Calculated properties

## RbF, sheet, on the lattice of CsF
DFT-HSE06 results
ionization potential: 7.2 eV